r2SCAN+U predicts that Ni7P6O24 (P-1) has a mean net atomic charge of Ni from Bader analysis of 1.50 e, a mean net atomic charge of P from Bader analysis of 3.88 e and a mean net atomic charge of O from Bader analysis of -1.41 e.